First-principles data

PBEsol predicts that the (001) surface of diamond-cubic Ge (space group Fd-3m) (10.0 Å film, hydrogen-capped) has a surface energy relative to the bulk and H2 molecules of 0.601 J/m². LDA+SOC predicts that rock-salt LaP has a calculated band gap of 0.00 eV. PBE+D3(BJ) predicts that a 2D sheet of ordered HfTe1.5S1.5 (space group No. 6) (3-layer slab) (remark: doubtful) has a density of states within about 0.2 eV of the Fermi level of 0.160 states/eV per atom. PBEsol predicts that FeNiB2 (space group No. 26) has a density of 7.363 g/cm³, a mean distance to the nearest neighbour of 1.950 Å, a lattice constant a of 3.039 Å, a lattice constant b of 3.902 Å, a lattice constant c of 5.179 Å and a mean distance from Fe to its 7 nearest neighbours of 2.103 Å. PET-OMat-S (machine-learned potential) predicts that CSi3 (space group No. 10) has a volume of 15.2 Å³ per atom. PBE+D3(BJ) gives a C(N) center (site 4 of 4) in Ga2AlN2P (space group No. 156) (on 1 of 12 sublattice sites) a density of states within about 0.4 eV of the Fermi level of 0.066 states/eV per atom. PBE gives a neutral Te(Se) center in a sheet of MoSeTe (36-atom supercell) (remark: doubtful) an electron affinity of 4.13 eV. HSEsol predicts that the (110) surface of β-cristobalite SiO2 (space group I-42d) (5.3 Å film) has a calculated band gap of 5.94 eV. In experiments on bulk SiO2 (amorphous, fused silica), the band gap is 9.0 eV (298 K). PBEsol gives a (11-20)-oriented surface of ordered Zr0.5Ti0.5N (space group No. 187) (thickness t = 9.1 Å) a work function of 3.64 eV. PBE+D3(BJ) gives a neutral Sc vacancy in ScNbS2Se2 (space group P3m1) (24-atom cell) a mean outward shift of the defect site's first shell of neighbours of -0.128 Å and a largest shift of a host atom of 0.565 Å. r²SCAN gives a (11-20)-oriented surface of In3P2As (space group No. 156) (thickness t = 8.5 Å) a mean distance to the nearest neighbour of 2.547 Å, a distance between the film's outermost nuclei of 7.075 Å and a shortest distance between two atoms of 2.518 Å. r²SCAN predicts that a (11-20)-oriented surface of PbSb2O6-type SrSb2O6 (space group No. 162) (thickness t = 5.4 Å) has an ionization potential of 6.92 eV. PBEsol gives TiCrTa2O8 (space group No. 44) a formation energy of -2.73 eV per atom. r²SCAN+SOC predicts that PbSiGe2 (space group No. 31) has a density of states within about 0.2 eV of the Fermi level of 0.086 states/eV per atom. rev-vdW-DF2 gives a 2D sheet of 1T-FeCl2 (2-layer slab) a cleavage energy of 0.25 J/m². HSE06 gives a neutral Al vacancy in alpha-LiAlO2 (space group R-3m) (52-atom cell) a calculated widest gap near the Fermi level of 6.867 eV, a calculated gap between filled and empty levels of 0.861 eV, a net spin moment of the cell of 3 μB and a largest spin moment on one atom of 0.393 μB. SevenNet-l3i5+D3(BJ) (machine-learned potential) gives KNaTaNbO6 (space group F-43m) an energy of mixing from K2TaNbO6 and Na2TaNbO6 in the Fm-3m structure of 1.399 meV/atom. PBEsol gives a (110)-oriented surface of cubic double perovskite Ba2YNbO6 (thickness t = 9.0 Å) (remark: doubtful: it includes the strain energy of another functional's geometry) a surface energy of 1.43 J/m². PBE predicts that a (100)-oriented surface of Sr2ZrSnO6 (space group No. 87) (thickness t = 11.6 Å) has an electron affinity of 3.22 eV. PBEsol+SOC predicts that a (001) film of MoGe2 (about 12 Å thick, with Si for the outermost Ge) has a density of states within about 0.2 eV of the Fermi level of 0.540 states/eV per atom. PBE gives a (10-10)-oriented surface of hcp Os (thickness t = 14.2 Å) a density of states within about 0.2 eV of the Fermi level of 0.955 states/eV per atom. LDA predicts that a 2D sheet of PbBr2 (space group No. 62) (2-layer slab) has an electron affinity of 4.68 eV. PBE gives the (11-20) surface of GaAlP2 (space group R3m) (3.9 Å film) an electron affinity of 3.75 eV. MACE-MPA-0 (machine-learned potential) gives ordered Sr0.5Ca0.5Pt3O4 (space group No. 200) a volume of 12.7 Å³ per atom.